Computed values

PBE0 predicts that InGa2As3 (No. 6) (Pm order with 44% unlike pairs) has a calculated band gap Eg of 1.52 eV.

rev-vdW-DF2 predicts that Sn4SSe2Te (No. 6) (on the lattice of Ge4SSe2Te) has a mean NN distance of 2.718 Å and a mean distance d_avg of the 3 nearest atoms from the Sn site of 2.765 Å.

LDA predicts that LiP2VSe6 (No. 5) (remark: doubtful: it includes the strain energy of another functional's geometry) has a formation enthalpy of -0.41 eV atom⁻¹.

GGA-PBE gives Ag5CuSn2 (No. 25) a lowest zone-center optical phonon frequency (negative if imaginary) of 50.16 1/cm.

GGA-PBE predicts that AlN (on the lattice of NbN) has a mean NN distance of 1.903 Å and a mean distance d_avg of the 4 nearest atoms from the Al site of 2.057 Å.

GGA-PBEsol predicts that CV2 (No. 164) has an incompressibility of 236 GPa.

PET-OMat-S (machine-learned potential) predicts that orthorhombic tridymite (SiO2) (No. 20) (-2.4% biaxial strain in the (100) plane) has a strain energy per atom of 5.445 meV per atom and a mean biaxial stress (tension positive) of -2.376 GPa.

LDA gives Li2TaVO6 (No. 148) a calculated minimum vertical band gap of 1.478 eV.